Calculated properties

When the (11-20) surface of Hf4C2AsSe (P-6m2) (6.8 Å film) is calculated with rev-vdW-DF2, the work function is 4.03 eV.
When the Au6Cu7(10-11) surface (No. 166) (slab thickness = 12.6 Å) is calculated with LDA, the work function is 5.04 eV.
When BaB2GeO6 (R-3) is calculated with r2SCAN+D3(BJ), the mean electronic relative permittivity is 3.102 and the long-wavelength refractive index (mean over directions) is 1.761.
When Ag substituting for Fe in FeSi (Pm-3m) (12.5% Ag) is calculated with HISS (remark: doubtful), the density of states within about 0.4 eV of the Fermi level is 0.215 states/eV per atom.
When the neutral Hf vacancy in HfTaVC2 (No. 160) (supercell size: 35 atoms, reference: pure elements) is calculated with r2SCAN+D3(BJ)-ATM, the formation energy is 5.43 eV.
When Y6Au5Sn (No. 65) is calculated with r2SCAN, the calculated band gap is 0.00 eV.
We ran MACE-MPA-0 (machine-learned potential) on LaCuGa3 (Fmm2) and found that its shear modulus (Hill average) is 43.45 GPa, its Young's modulus (Hill average) is 108.2 GPa, its elastic constant C11 is 120.7 GPa, its elastic constant C12 is 28.92 GPa, its elastic constant C13 is 56.48 GPa and its elastic constant C33 is 115.3 GPa.
We ran HSE03 on MoPd4 (No. 166) and found that its calculated band gap is 0.00 eV.
When the Mg7InSn2(100) surface (No. 139) (slab thickness = 4.8 Å) is calculated with r2SCAN, the density of states within about 0.2 eV of the Fermi level is 0.478 states/eV per atom.
When a two-dimensional structure of CaSn2S5 (No. 59) (layer count 2) is calculated with r2SCAN+rVV10, the cleavage energy is 0.25 J/m2.
We ran PBEsol on Ta replacing Zr in LaZrSi (No. 129) (substitution level 1/8) and found that its substitution energy is 0.40 eV.
When Cu4Ge2Te3Se3 (No. 1) is calculated with HSE06, the median energy of the optical transitions is 3.365 eV.
When a neutral Sr interstitial in SrPdF6 (R-3) (32-atom cell) is calculated with PBEsol+DMFT, the largest lasting moment of a d shell in the paramagnet is 1.812 μB and the largest instantaneous moment of a d shell is 1.858 μB.
When In2CuCl2Br2 (I4/mmm) is calculated with r2SCAN, the density of states within about 0.4 eV of the Fermi level is 0.475 states/eV per atom.
We ran r2SCAN on Ba4Mn3NiAs4N2 (No. 1) (remark: doubtful) and found that its density is 5.720 g/cm³, its mean distance to the nearest neighbour is 2.343 Å, its lattice constant a is 6.381 Å, its lattice constant b is 6.908 Å, its lattice constant c is 8.407 Å and its mean distance from Ni to its nearest neighbour is 1.827 Å.
When Pd substituting for Al (13-fold site) in Fe3Al2Si3 (P-1) (1 in 8) is calculated with PBEsol, the substitution energy is 1.21 eV.
When the Mg2CdZnO4(11-20) surface (No. 156) (slab thickness = 5.0 Å) is calculated with HSE06, the mean distance to the nearest neighbour is 1.933 Å, the distance between the film's outermost nuclei is 3.668 Å and the shortest distance between two atoms is 1.865 Å.
When K2AuAgO4 (No. 38) is calculated with r2SCAN+D3(BJ)-ATM (remark: doubtful: it includes the strain energy of another functional's geometry), the formation energy is -0.85 eV/atom.
We ran HISS+SOC on a thin (010)-oriented layer of TlCdSb (~10 Å thick, outermost Tl replaced by Hg) (remark: doubtful: this k-mesh is coarse for a metal) and found that its work function is 4.53 eV.
When Ba3MoO6 (No. 148) is calculated with PBEsol, the formation energy is -2.66 eV/atom.
When the MoMn2Al(110) surface (No. 225) (slab thickness = 6.2 Å) is calculated with r2SCAN (remark: doubtful), the density of states within about 0.2 eV of the Fermi level is 0.646 states/eV per atom, the spin polarisation near the Fermi level is 26.20 % and the largest spin moment on one atom is 3.921 μB.
When ScZr5Rh6 (No. 65) is calculated with MACE-MPA-0 (machine-learned potential), the bulk modulus is 153 GPa.
When La substituting for Y (next to 3 Ca, 12 Mg and 1 Y) in CaMg8Y3 (P3m1) (1 in 9) is calculated with HSE06, the substitution energy is -0.15 eV.
When the neutral Y vacancy (3-fold site) in Y5Pd2Ag (No. 69) (cell size N_atoms = 32) is calculated with HSE06, the density of states within about 0.4 eV of the Fermi level is 0.844 states/eV per atom.